Computed values

- Li2MgSi in F-43m, neutral Li vacancy (next to 4 Li and 4 Mg), 64-atom cell, from the pure elements: LAK (remark: doubtful: it includes the strain energy of another functional's geometry) formation energy 0.11 eV
- Ta4ZnC2P in P-6m2, no. 187, B_C defect, 1 in 8: PBEsol substitution energy E_sub 0.00 eV
- TiMnSb in Pnma, (010) surface, 5.7 Å film: r2SCAN (remark: doubtful) net spin moment 0.67 μB/atom
- MnNi2Zn in Fm-3m, no. 225, neutral V_Ni defect, 32-atom cell: r2SCAN mean density of states in a window of roughly ±0.4 eV centred on E_F 0.366 states/eV per atom, spin polarisation of the electronic states near the Fermi level -6.31 %, net μ_spin per cell 38.14 Bohr magnetons, maximum local spin moment 3.817 Bohr magnetons